compound; case; functional; result
first intermediate in the aqueous cleavage of the Si-O bond of Si(OH)3-OB(OH)3⁻ (a cluster model of borosilicate glass) by HF with H3O⁺; "3 further explicit waters, etchant at 1 mol/L, its parts already together, associative path; at this point: adduct"; B3LYP-D4/C-PCM; "Si-O bond distance (bond to the leaving group) 1.630 Å; Si–F bond distance (new bond) 1.802 Å; angle of the new bond relative to the bond to the leaving group 92 degrees"
third transition state in the aqueous cleavage of the Si-O bond of Si(OH)3-OSiH3 (a cluster model of SiO2) by HF with HCl; "3 further explicit waters, etchant at 1 mol/L, its parts already together, associative path; at this point: Si-O breaks"; B3LYP-D4/C-PCM; "Si-O bond distance (bond to the leaving group) 2.267 Å; modulus of the imaginary frequency ω_i 154 cm⁻¹"